Simulation summary

Q: What does r²SCAN+rVV10 give for a Mo atom (in F5Mo; bonded to 5 F, and to O of the surface) of reacted MoF6 (split into F5Mo (on O) and F (on Hf)) on aminated monoclinic HfO2(001), with 3.8 bridging NH2 and 3.8 bridging OH per nm² (coverage 0.95 per nm²) (remark: the surface is metastable, as it has a lower form; other products may be lower)?
A: The smallest bond length d(Mo–F) is 1.84 Å, the longest Mo–F bond length is 1.93 Å, the distance from adsorbate Mo to the bonded surface O atom is 1.74 Å and the vertical position with respect to the top non-H surface atom prior to adsorption is 2.4 Å.